TaNbO<sub>2</sub>Cl<sub>4</sub> (C2, #5), gap: HSE06, wavelength: 378, thickness: 500 by r2SCAN+rVV10 with independent particles and HSE06's gap => absorption coefficient at 378 nm 0.87 per μm, limiting solar efficiency of a film 500 nm thick 9.8 %, electronic permittivity by independent particles 5.08
AgGa (Pnma, #62) by r2SCAN => net moment 0.0 μB/atom
BeH<sub>2</sub> (beryllium dihydride) (I-42d, #122) by r2SCAN => bulk modulus 23 GPa
Na<sub>2</sub>CaSiS<sub>4</sub> (Pc, #7) by r2SCAN+rVV10 => volume 22 Å³/atom
Na<sub>3</sub>Li<sub>4</sub>Zn<sub>3</sub>Cl<sub>13</sub> (P6<sub>3</sub>, #173) by PBEsol => static permittivity 6
VP (vanadium monophosphide) (P-6m2, #187) by r2SCAN => net moment 0.0 μB/atom
TlBiGe<sub>2</sub>Se<sub>6</sub> (P1, #1) by r2SCAN+rVV10 => lowest optical vibration 22 cm⁻¹, highest vibration at Γ, with the longitudinal shift 305 cm⁻¹, frequency of Tl in step with its own copies 37 cm⁻¹
TiNb<sub>3</sub>CuGe (C2, #5) by r2SCAN => energy of formation -0.3 eV/atom
Na<sub>3</sub>VO<sub>4</sub> (trisodium orthovanadate) (P2<sub>1</sub>, #4) by HSE06 => calculated band gap 5.4 eV
Hf<sub>3</sub>Zr<sub>3</sub>OsBi<sub>2</sub> (P-62m, #189) by r2SCAN => volume 22 Å³/atom
RbRhAs (P4/nmm, #129) by r2SCAN+rVV10 => energy of formation -0.6 eV/atom
Ca<sub>2</sub>GaSeBr<sub>5</sub> (P3m1, #156) by HSE06 => calculated band gap 2.2 eV
Ca7Mg5Te4O24 (R3) by r2SCAN => static permittivity 26
Tl<sub>2</sub>Se<sub>3</sub>Cl<sub>2</sub> (C2, #5) by G0W0 from r2SCAN (with r2SCAN's spin-orbit coupling added) => calculated least direct gap by G0W0 with spin-orbit coupling 2.89 eV, calculated excess of the least direct gap over the band gap by G0W0 with spin-orbit coupling 0.09 eV
KPtAs (P2<sub>1</sub>3, #198) by r2SCAN => density 6.86 g/cm³, energy above competing phases -71 meV/atom, cohesive energy 3.79 eV/atom, states at Fermi level 0.19 per eV per atom
InGaS<sub>3</sub> (Cmc2<sub>1</sub>, #36) by an independent-particle absorption spectrum (r2SCAN+rVV10, shifted to HSE06's gap) => birefringence at 589 nm 0.103, refractive index at 589 nm 2.61, calculated height of the onset of absorption above the band gap 0.21 eV